{"formula": "PdNb2O6", "sg": "C2/c, No. 15", "xc": "r2SCAN shifted to the HSE06 gap", "refractive index along the b axis at 589 nm": 2.32, "n at 589 nm along the indicatrix axis 18° from the crystallographic c axis": 2.37, "RI at 589 nm (vibration direction 28° from a)": 2.69}
{"formula": "AgBeF3", "sg": "C2/c, No. 15", "xc": "r2SCAN shifted to the HSE06 gap", "index of refraction for 589 nm light polarized perpendicular to the bc-plane": 1.52, "refractive index along the b axis at 589 nm": 1.54, "refractive index at 589 nm for light polarized along c": 1.56}
{"formula": "Na5VO5", "sg": "Pbcm", "xc": "r2SCAN shifted to the HSE06 gap", "refractive index na at 589 nm": 1.77, "refractive index along the b axis at 589 nm": 1.79, "refractive index at 589 nm for light polarized along c": 1.78}
{"formula": "Rb2K2ZnP2", "sg": "R-3m", "xc": "r2SCAN+rVV10 shifted to the HSE06 gap", "no(589 nm)": 2.28, "refractive index at 589 nm for light polarized along c": 3.00}
{"formula": "KPb", "sg": "I41/acd, No. 142", "xc": "r2SCAN shifted to the HSE06 gap", "no(589 nm)": 3.70, "refractive index at 589 nm for light polarized along c": 3.13}
{"formula": "Ca3WO5Cl2", "sg": "Pnma, No. 62", "xc": "r2SCAN shifted to the HSE06 gap", "refractive index na at 589 nm": 1.86, "refractive index along the b axis at 589 nm": 1.88, "refractive index at 589 nm for light polarized along c": 1.88}
{"formula": "Re2OF8", "sg": "C2/m, No. 12", "xc": "r2SCAN+rVV10 shifted to the HSE06 gap", "n (λ = 589 nm, E nearly ⊥ ab)": 2.44, "refractive index along the b axis at 589 nm": 1.88, "RI at 589 nm (vibration direction 4° from a)": 2.05}
{"formula": "NaFe2(SO3)2(OH)·H2O", "sg": "P-1, No. 2", "xc": "r2SCAN+U+rVV10 shifted to the HSE06 gap", "refractive index at 589 nm in a direction 47° from the b axis": 1.68, "n at 589 nm along the indicatrix axis 28° from the crystallographic c axis": 1.78, "RI at 589 nm (vibration direction 10° from a)": 1.79}
{"formula": "C17H14FIO2S", "sg": "P-1, No. 2", "xc": "r2SCAN+rVV10 shifted to the HSE06 gap", "RI at 589 nm (vibration direction 18° from a)": 1.64, "refractive index at 589 nm in a direction 19° from the b axis": 1.96, "n at 589 nm along the indicatrix axis 24° from the crystallographic c axis": 2.29}
{"formula": "Rb2CuBr4", "sg": "P4/mmm", "xc": "r2SCAN+rVV10 shifted to the HSE06 gap", "no(589 nm)": 2.31, "refractive index at 589 nm for light polarized along c": 1.63}
{"formula": "Na2BeB2O5", "sg": "C2/c, No. 15", "xc": "r2SCAN shifted to the HSE06 gap", "n at 589 nm along the indicatrix axis 38° from the crystallographic c axis": 1.50, "RI at 589 nm (vibration direction 28° from a)": 1.57, "refractive index along the b axis at 589 nm": 1.58}
{"formula": "BaVO3", "sg": "C2221, No. 20", "xc": "r2SCAN+U shifted to the HSE06 gap", "refractive index na at 589 nm": 2.64, "refractive index along the b axis at 589 nm": 2.70, "refractive index at 589 nm for light polarized along c": 2.76}